First-principles data

At the GGA-PBEsol level, the (001) tetragonal MnCo₄Ge₆ surface (#121) (4.3 Å film) shows a ⟨d_NN⟩ of 2.367 Å, a vertical distance between the film's topmost and bottommost nuclei of 3.658 Å and a shortest interatomic distance of 2.282 Å.
At the GGA-PBEsol level, the (001) orthorhombic RuNiAl surface (#63) (3.8 Å film) shows a ⟨d_NN⟩ of 2.467 Å, a vertical distance between the film's topmost and bottommost nuclei of 2.071 Å and a shortest interatomic distance of 2.384 Å.
According to HSE06, the (010) surface of BaCuBiTe3 (P21/m) (4.4 Å film) has a ⟨d_NN⟩ of 2.799 Å, a vertical distance between the film's topmost and bottommost nuclei of 2.955 Å and a shortest interatomic distance of 2.535 Å.
According to HSE06, the (100) tetragonal Cd₂Hg₂ZnS₅ surface (#119) (8.1 Å film) has a ⟨d_NN⟩ of 2.433 Å, a vertical distance between the film's topmost and bottommost nuclei of 6.670 Å and a shortest interatomic distance of 2.296 Å.
At the r²SCAN level, the (001) orthorhombic Ru₃Rh₂CoAl₆ surface (#71) (18.8 Å film) shows a ⟨d_NN⟩ of 2.526 Å, a vertical distance between the film's topmost and bottommost nuclei of 16.64 Å and a shortest interatomic distance of 2.493 Å.
According to r²SCAN, the (001) orthorhombic Pt₃Si surface (#62) (5.5 Å film) has a ⟨d_NN⟩ of 2.307 Å, a vertical distance between the film's topmost and bottommost nuclei of 4.095 Å and a shortest interatomic distance of 2.275 Å.
According to GGA-PBEsol, the (010) orthorhombic Co₆Al₅Ge surface (#65) (12.0 Å film) has a ⟨d_NN⟩ of 2.402 Å, a vertical distance between the film's topmost and bottommost nuclei of 10.49 Å and a shortest interatomic distance of 2.320 Å.
According to HSE06, the (100) tetragonal Ba₂MgF₆ surface (#139) (8.0 Å film) has a ⟨d_NN⟩ of 2.204 Å, a vertical distance between the film's topmost and bottommost nuclei of 6.717 Å and a shortest interatomic distance of 1.906 Å.
At the r²SCAN level, the (100) orthorhombic HfGa₂ surface (#65) (7.9 Å film) shows a ⟨d_NN⟩ of 2.754 Å, a vertical distance between the film's topmost and bottommost nuclei of 6.399 Å and a shortest interatomic distance of 2.705 Å.
According to GGA-PBEsol, a (100) slab of SrAuBi₂ (about 7 Å thick (on the ordered crystal's own axes), with Ba for the outermost Sr) has a ⟨d_NN⟩ of 3.088 Å, a distance between the outermost atomic planes of 5.583 Å and a distance from a substituted site to the nearest host atom in the film of 3.359 Å.
At the HSE06 level, the (100) tetragonal Cs₂RhF₄Cl₂ surface (#139) (3.5 Å film) shows a ⟨d_NN⟩ of 2.277 Å, a vertical distance between the film's topmost and bottommost nuclei of 2.563 Å and a shortest interatomic distance of 1.904 Å.
At the GGA-PBEsol level, a (11-20) slab of Sc₂InS (about 9 Å thick (on the ordered crystal's own axes), with Te for the outermost S) shows a ⟨d_NN⟩ of 2.621 Å, a distance between the outermost atomic planes of 8.462 Å and a distance from a substituted site to the nearest host atom in the film of 2.803 Å.
According to r²SCAN, the (11-20) surface of Ga4BP4Sb (R3m) (3.8 Å film) has a ⟨d_NN⟩ of 2.200 Å, a vertical distance between the film's topmost and bottommost nuclei of 2.940 Å and a shortest interatomic distance of 1.863 Å.
According to r²SCAN, the (100) monoclinic Ag₃Al surface (#12) (6.0 Å film) has a ⟨d_NN⟩ of 2.776 Å, a vertical distance between the film's topmost and bottommost nuclei of 4.455 Å and a shortest interatomic distance of 2.759 Å.
At the r²SCAN+D3(BJ) level, a sheet of Ga2TeS (P63mc) (1 layer) shows a ⟨d_NN⟩ of 2.463 Å, a distance between the outermost atomic planes of 4.739 Å and a lattice parameter a of 3.839 Å.
According to r²SCAN+D3(BJ), a nanosheet of monoclinic scandium tantalate (#10) (1 layer) has a ⟨d_NN⟩ of 2.004 Å, a distance between the outermost atomic planes of 2.008 Å, a lattice parameter a of 3.134 Å and a b-axis lattice constant of 5.499 Å.
At the GGA-PBEsol level, the (110) tetragonal VWFe₂ surface (#123) (5.8 Å film) shows a ⟨d_NN⟩ of 2.413 Å, a vertical distance between the film's topmost and bottommost nuclei of 4.139 Å and a shortest interatomic distance of 2.328 Å.
At the r²SCAN level, the (100) tetragonal BaPdP surface (#109) (4.4 Å film) shows a ⟨d_NN⟩ of 2.586 Å, a vertical distance between the film's topmost and bottommost nuclei of 3.540 Å and a shortest interatomic distance of 2.303 Å.
At the r²SCAN level, the (10-11) rhombohedral Ca₄Au₂Ge surface (#166) (8.6 Å film) shows a ⟨d_NN⟩ of 2.963 Å, a vertical distance between the film's topmost and bottommost nuclei of 7.380 Å and a shortest interatomic distance of 2.898 Å.
According to r²SCAN, the (010) surface of Ta5Mo (Cmmm) (6.9 Å film) has a ⟨d_NN⟩ of 2.772 Å, a vertical distance between the film's topmost and bottommost nuclei of 4.604 Å and a shortest interatomic distance of 2.721 Å.
According to r²SCAN, the (100) tetragonal LaSnSe surface (#129) (4.2 Å film) has a ⟨d_NN⟩ of 2.848 Å, a vertical distance between the film's topmost and bottommost nuclei of 3.380 Å and a shortest interatomic distance of 2.765 Å.
According to HSE06+D3, a nanosheet of monoclinic ScSb₅Se₆Te₃ (#8) (2 layers) has a ⟨d_NN⟩ of 2.807 Å, a distance between the outermost atomic planes of 16.97 Å and an average spacing between adjacent layers of 9.996 Å.
At the GGA-PBEsol level, a (11-20) slab of sodium titanium disulfide (about 10 Å thick, with Ag for the outermost Na) shows a ⟨d_NN⟩ of 2.433 Å, a distance between the outermost atomic planes of 8.918 Å and a distance from a substituted site to the nearest host atom in the film of 2.495 Å.
At the r²SCAN level, the (010) orthorhombic CaMg₂Rh surface (#62) (11.7 Å film) shows a ⟨d_NN⟩ of 2.744 Å, a vertical distance between the film's topmost and bottommost nuclei of 10.74 Å and a shortest interatomic distance of 2.633 Å.